DFT results

When the (110) surface of SiSn (Pnnm) (9.8 Å film, hydrogen-capped) is calculated with PBEsol, the EA is 3.7 eV.
We ran HISS on a (001)-oriented Sr2Pb surface (#62) (10.1 Å film) and found that its EA is 2.4 eV.
When a 2D slab of Tl2ZrBr6 (#148) (2 layers) is calculated with HSE06, the EA is 3.7 eV.
We ran PBEsol on a (110)-oriented NaLiZnSe2 surface (#12) (7.6 Å film) and found that its EA is 3.0 eV.
We ran r2SCAN+D3(BJ) on a 2D slab of chromium disulfide (#160) (2 layers) and found that its EA is 5.1 eV.
We ran HSE06 on a (100)-oriented K2PtSb2 surface (#63) (13.8 Å film) and found that its EA is 2.3 eV.
We ran SG4 on a 2D slab of AlSCl (#156) (1 layer) (remark: doubtful) and found that its EA is 4.3 eV.
We ran r2SCAN on a (11-20)-oriented MgLa2VO6 surface (#148) (5.5 Å film) and found that its EA is 2.6 eV.
We ran rVV10 on a 2D slab of zinc molybdate (#15) (1 layer) and found that its EA is 4.8 eV.
When a (110)-oriented LiZrRhPb surface (#216) (11.5 Å film) is calculated with HISS+SOC, the EA is 3.0 eV.
We ran revTPSS on the (001) surface of GeSiO4 (P-421m) (5.6 Å film) and found that its EA is 4.8 eV.
When a 2D slab of barium diselenite (#15) (2 layers) is calculated with PBEsol+D3, the EA is 2.9 eV.
We ran MS-B86bl on a (100)-oriented film of Na3CrO4 (about 10 Å thick (on the ordered crystal's own axes), with Se for the outermost O) and found that its EA is 4.8 eV.
When a (010)-oriented NaBH3 surface (#2) (12.7 Å film) is calculated with r2SCAN, the EA is 0.4 eV.
We ran HISS on a 2D slab of YSiTe3 (#162) (1 layer) and found that its EA is 4.5 eV.
When a 2D slab of Sb4STe5 is calculated with rev-vdW-DF2 (remark: doubtful), the EA is 4.3 eV.
When the (100) surface of Ra2GeO4 (I4/mmm) (10.1 Å film) is calculated with PBEsol, the EA is 2.3 eV.
We ran LDA on the (010) surface of Al2GaPAs2 (Imm2) (17.8 Å film) and found that its EA is 4.5 eV.
When a (100)-oriented Rb2CaBr4 surface (#12) (12.2 Å film) is calculated with HSE06, the EA is 1.4 eV.
When a 2D slab of orthorhombic silicon diphosphide (#62) (2 layers) is calculated with PBEsol+D3(BJ), the EA is 4.3 eV.
When a (101)-oriented Hg2SiTe4 surface (#121) (11.1 Å film) is calculated with PBEsol, the EA is 4.0 eV.
We ran PBEsol on a (11-20)-oriented CdGeTeO6 surface (#149) (7.6 Å film) and found that its EA is 6.5 eV.
When a (11-20)-oriented In2Al3P5 surface (#160) (4.0 Å film) is calculated with HSEsol, the EA is 3.5 eV.
When a (11-20)-oriented CaAuAs surface (#186) (4.4 Å film) is calculated with HSE06, the EA is 3.3 eV.